Calculated properties

[r2SCAN meta-GGA] RhCu3H in Imma: volume = 10.3 Å³ per atom
[r2SCAN meta-GGA] orthorhombic intermetallic LaPd2Sn in Pmma, #51: volume = 22.4 Å³ per atom